Simulation summary

| Compound | Space group | Case | Functional | Remark | Result |
|---|---|---|---|---|---|
| ThNi2 | Fd-3m | neutral B interstitial, 24-atom cell | r2SCAN+rVV10 | - | electronic DOS in a window of about ±0.4 eV centered on the Fermi energy 0.878 states/eV per atom |
| Ba2FeNbO6 | P4/mmm | - | GGA-PBEsol | not the ground state | electronic DOS in a window of about ±0.4 eV centered on the Fermi energy 0.233 states/eV per atom; near-E_F spin polarization -36.69 %; highest spin magnetic moment among all atomic sites 3.105 μB |
| PbAl2 | P-3m1, no. 164 | - | GGA-PBE | - | electronic DOS in a window of about ±0.4 eV centered on the Fermi energy 0.473 states/eV per atom |
| NbW2Mo | Pmmm, no. 47 | Ta_Nb, 25% Ta | GGA-PBE | - | electronic DOS in a window of about ±0.4 eV centered on the Fermi energy 0.458 states/eV per atom |
| TaNbSeSTe2 | P3m1 | P substituting for S (next to 3 Nb), 1 in 6 | r2SCAN+D3(BJ) | - | electronic DOS in a window of about ±0.4 eV centered on the Fermi energy 0.676 states/eV per atom |
| MnTe | P-3m1, no. 164 | neutral Mn_i, 36-atom cell | GGA-PBEsol | - | electronic DOS in a window of about ±0.4 eV centered on the Fermi energy 0.513 states/eV per atom; near-E_F spin polarization -3.30 %; total spin magnetic moment of the cell 2.546 μB; highest spin magnetic moment among all atomic sites 3.775 μB |
| LiFeP | P4/nmm, no. 129 | - | GGA-PBEsol | - | electronic DOS in a window of about ±0.4 eV centered on the Fermi energy 0.503 states/eV per atom |
| Ca3Au | Pnma, no. 62 | - | r²SCAN | - | electronic DOS in a window of about ±0.4 eV centered on the Fermi energy 0.787 states/eV per atom |
| HfTi4N5 | C2/m, no. 12 | C_N (next to 1 Hf and 5 Ti), 1 in 15 | GGA-PBEsol | - | electronic DOS in a window of about ±0.4 eV centered on the Fermi energy 0.376 states/eV per atom |
| TaRuCoAl | P4mm, no. 99 | Ni_Ru, 1 in 8 | GGA-PBEsol | - | electronic DOS in a window of about ±0.4 eV centered on the Fermi energy 0.662 states/eV per atom |
| NaCl-type LaTe | - | Cl_Te, 1 in 16 | rSCAN | - | electronic DOS in a window of about ±0.4 eV centered on the Fermi energy 0.692 states/eV per atom |
| Zr2BC2 | Fmmm | - | LAK | - | electronic DOS in a window of about ±0.4 eV centered on the Fermi energy 0.307 states/eV per atom |
| TiNbH4 | R-3m, no. 166 | - | GGA-PBE | - | electronic DOS in a window of about ±0.4 eV centered on the Fermi energy 0.391 states/eV per atom |
| TiTaAlC | P-3m1 | - | GGA-PBEsol | - | electronic DOS in a window of about ±0.4 eV centered on the Fermi energy 0.324 states/eV per atom |
| hcp Zn | P63/mmc | - | DFT-LDA | - | electronic DOS in a window of about ±0.4 eV centered on the Fermi energy 0.186 states/eV per atom |
| LaZn3Si2 | P6/mmm, no. 191 | neutral v_La, 36-atom cell | GGA-PBEsol | - | electronic DOS in a window of about ±0.4 eV centered on the Fermi energy 0.399 states/eV per atom |
| Co3NiSi8 | Pm-3m, no. 221 | neutral Ni_Si, 24-atom cell | SCAN | - | electronic DOS in a window of about ±0.4 eV centered on the Fermi energy 0.368 states/eV per atom |
| WVSe2S2 | - | sheet | PW91 | doubtful | electronic DOS in a window of about ±0.4 eV centered on the Fermi energy 0.515 states/eV per atom |
| YCuAsP | P4/nmm, no. 129 | - | WC | - | electronic DOS in a window of about ±0.4 eV centered on the Fermi energy 0.197 states/eV per atom |
| FeCoPtNi | R3m, no. 160 | - | GGA-PBEsol | - | electronic DOS in a window of about ±0.4 eV centered on the Fermi energy 1.078 states/eV per atom; near-E_F spin polarization -66.96 %; highest spin magnetic moment among all atomic sites 2.805 μB |
| Si3C2Ge | P3m1, no. 156 | Sb_Ge, 1 in 4 | GGA-PBE | - | electronic DOS in a window of about ±0.4 eV centered on the Fermi energy 0.210 states/eV per atom |
| Ti8CN3 | C222, no. 21 | - | AM05 | - | electronic DOS in a window of about ±0.4 eV centered on the Fermi energy 0.494 states/eV per atom |
| Hf3Zr2N5 | R-3m | - | GGA-PBEsol | - | electronic DOS in a window of about ±0.4 eV centered on the Fermi energy 0.289 states/eV per atom |
| ZrMoS4 | P-6m2, no. 187 | W_Mo, 1 in 4 | GFN1-xTB (tight binding) | doubtful: it relaxed to a cell whose proportions differ from the given one's by over 8% | electronic DOS in a window of about ±0.4 eV centered on the Fermi energy 0.219 states/eV per atom |